Computed values

Within DFT (LDA), CuPd2Sc(100) surface (space group #139) (6.0 Å thin film) (remark: doubtful) is found to have a density of states within about 0.2 eV of the Fermi level of 0.471 states/eV per atom.
Within DFT-HSE06, GaNiRh2Sc4 (space group #166) is found to have a density of states within about 0.2 eV of the Fermi level of 0.432 states/eV per atom.
Within DFT (LDA), Sn5AuP4 (space group #139) is found to have a density of states within about 0.2 eV of the Fermi level of 0.384 states/eV per atom.
Within BEEF-vdW, a (110)-cut slab of SnVTi2 (roughly 12 angstroms thick, using the ordered phase's crystallographic axes, outermost tin atoms replaced by silicon) (remark: doubtful: the cells may be in different spin or electronic states, so their differences needn't come from the stated change) is found to have a density of states within about 0.2 eV of the Fermi level of 0.914 states/eV per atom.
Within DFT-r2SCAN, the (100) surface of TiTaSb (space group I4/mmm) (6.0 Å film) is found to have a density of states within about 0.2 eV of the Fermi level of 1.020 states/eV per atom.
Within DFT-HSE06, CuRhIrBa (space group #160) is found to have a density of states within about 0.2 eV of the Fermi level of 0.370 states/eV per atom, a spin polarisation near the Fermi level of -35.11 % and a largest spin moment on one atom of 0.718 μB.
The (001) surface of LaZr2Sn (space group Cmcm) (8.8 Å film) was studied in DFT-HSE06, where its density of states within about 0.2 eV of the Fermi level equals 1.029 states/eV per atom.
Pd2LaMg(10-10) surface (space group #166) (7.8 Å thin film) was studied in DFT-HSE06, where its density of states within about 0.2 eV of the Fermi level equals 0.362 states/eV per atom.